Q: What does GGA-PBEsol give for the (11-20) surface of Cd2SSe (space group R-3m) (4.0 Å film)?
A: The electron affinity is 4.3 eV.

Q: What does LDA give for the (100) surface plane of güggenite (Cu2MgO3) (8.0 Å thick)?
A: The electron affinity is 4.7 eV.